First-principles data

1. Mn3B4 (Immm, No. 71): HSE06 DOS within ~0.4 eV of EF 0.218 states/eV per atom, spin polarisation of the electronic states near the Fermi level -2.63 %, largest local magnetic moment (spin contribution) 3.404 Bohr magnetons [expt.: ordered moment = 0.44 μB (powder, for Mn, Mn at 4(g) site, neutron diffraction)]
2. Ag3AlB8 (P6/mmm, No. 191), at the lattice parameters of Mg3AlB8: HSE06 DOS within ~0.4 eV of EF 0.173 states/eV per atom
3. MnRhPtAu (Pmmm): OFR2 DOS within ~0.4 eV of EF 0.952 states/eV per atom, largest local magnetic moment (spin contribution) 3.886 Bohr magnetons
4. AlPt (Pmma, No. 51): r2SCAN DOS within ~0.4 eV of EF 0.297 states/eV per atom, maximum zone-centre phonon frequency ω_max of the modelled cell 302.4 cm⁻¹